DFT results

formula  method  remark  distance to the nearest Mo atom (at its lowest site) [Å]  height above the clean surface's outermost atom (at its lowest site) [Å]  Bader charge (at its lowest site) [e]  magnitude of its Hirshfeld spin moment (at its lowest site) [μB]
single Co adatom on Mo(110) with Ti in a quarter of its top layer  r2SCAN+rVV10  functionals disagree on its spin; the added element's arrangement is assumed  2.42  1.72  -0.34  1.98